DFT results

1. Mn2CoIn intermetallic (F-43m), -1.5% biaxial strain in the (111) plane: HSE (remark: not the ground state; doubtful) atomic volume 16.6 Å³/atom
2. silver lutetium bismuth telluride Ag2LuBiTe4 (P2/m): r²SCAN average nearest-neighbor distance around Ag (CN = 6) 3.051 Å